First-principles data

Ba2La4CuPtO10 (Cmmm) by r2SCAN and HSE06 => strongest IR peak position 569 cm⁻¹, intensity of the strongest IR band 1796 km/mol, total infrared intensity 14856 km/mol, ωLO,max 683 cm⁻¹
SnGeTe2 (R-3m) by r2SCAN+rVV10 => E above hull 36 meV per atom, cohesive energy (E_coh) 3.27 eV atom⁻¹, calculated density 6.41 g cm⁻³, formation energy with SOC -0.128 eV atom⁻¹
tetragonal Zr3Al2 (P42/mnm) by r2SCAN => one-dimensional rms displacement of Zr atoms at 298 K 0.082 Å, one-dimensional rms displacement of Al atoms at 298 K 0.082 Å
trigonal Ag2ScAlO4 (P-3m1), at 600 K by r2SCAN => κph ∥ a 8.2 W/(m·K), κ_lat (b axis) 8.2 W/(m·K), κph ∥ c 9.4 W/(m·K)